Simulation summary

DFT-HSE06 predicts that AuZn5 (Amm2) has a density of states within about 0.2 eV of the Fermi level of 0.161 states/eV per atom.